First-principles data

Crystal  Case  Theory  Remark  Result
(2×1)-reconstructed Si(100) with OH/H-capped dimers (one of each per dimer), every OH on the same side of the row  etch step (*Si)2(*SiH)Si(OH) + HBr(g) → (*Si)2SiBr(OH) + *SiH2 (HBr breaking the Si-Si dimer bond), A = 1.18 nm² per surface cell  HSE06-D3(BJ)//r2SCAN+rVV10  not checked against measurements  adsorption energy before reaction (negative if bound) -0.51 eV; reaction energy (from the separated reactants to the product) -1.04 eV
amorphous SiO2 with 4.1 OH per nm²  etch step (*O)2SiF2 + H2O(g) → (*O)SiF2(OH) + *OH (H2O breaking the Si-O back bond; once the site has reacted with 1 HF), at a site where one Si atom starts bonded to F at 1.57, F at 1.57, O at 1.61, O at 1.61 Å, 1.45 nm² cell  r2SCAN+rVV10  not checked against measurements; one patch of a glass that a learned potential made; one site of one small amorphous model; the surface is metastable, as it has a lower form  adsorption energy before reaction (negative if bound) -0.80 eV; reaction energy (from the separated reactants to the product) -0.41 eV; reaction energy (from the separated reactants to the product, at the best site found) -0.57 eV